Simulation summary

r²SCAN run on AgPtAl2O4 [P2/m, monoclinic] (remark: the magnetic order is undecided) finished: magnetic moment per atom = 0.04 μ_B/atom
r²SCAN run on LaAlN2 [P212121, orthorhombic] finished: heat of formation = -1.52 eV atom⁻¹
r²SCAN run on spinel MgIn2O4 finished: heat of formation = -2.13 eV atom⁻¹
vdW-DF3-opt2 run on LiBC [R3m, rhombohedral] finished: V/N = 8.1 Å3/atom